bixbyite In2O3 (Ia-3), Tc on In's site, charge +2, spin 1, on the In site with 6 O at a mean 2.19 Å, about C2 symmetry, nucleus: In with 6 O at 2.10 to 2.32 Å, 3.87 Å from the atom with the most spin, mean of 2 alike; HSE (remark: the isotropic part lacks core polarization); isotropic part of the ¹¹⁵In hyperfine interaction 10.3 MHz; anisotropic ¹¹⁵In hyperfine interaction constant b (A∥ = a + 2b) 0.41 MHz
polar orthorhombic HfO₂ (Pca2₁, no. 29), In_Hf, charge -2, spin 1/2, about C1 symmetry, nucleus: In with 5 O at 2.15 to 2.41 Å, part of the defect and with the most spin; DD-PBE0 on HSE06 geometries (remark: this charge is never the stable one; the electron may be partly the host's own; the isotropic part lacks core polarization); isotropic part of the ¹¹⁵In hyperfine interaction 12570 MHz; anisotropic ¹¹⁵In hyperfine interaction constant b (A∥ = a + 2b) 20.6 MHz
zinc-blende InP, C_P–Vac_P pair, charge +1, spin 1/2, about Cs symmetry, nucleus: In with 3 P at 2.52 Å, 4.43 Å from the atom with the most spin, mean of 2 alike; HSE (remark: this charge is never the stable one; the isotropic part lacks core polarization); isotropic part of the ¹¹⁵In hyperfine interaction 88.8 MHz; anisotropic ¹¹⁵In hyperfine interaction constant b (A∥ = a + 2b) 37.2 MHz
beta-Ga₂O₃ (C2/m, no. 12), Fe_Ga–In_Ga pair, charge +1, spin 2, on the Ga site with 6 O at a mean 2.00 Å and the Ga site with 6 O at a mean 2.00 Å, about C1 symmetry, nucleus: In with 6 O at 2.06 to 2.21 Å, part of the defect, 3.12 Å from the atom with the most spin; DD-PBE0 on HSE06 geometries (remark: the ground state is unsure; the isotropic part lacks core polarization); isotropic part of the ¹¹⁵In hyperfine interaction 18.4 MHz; anisotropic ¹¹⁵In hyperfine interaction constant b (A∥ = a + 2b) 1.13 MHz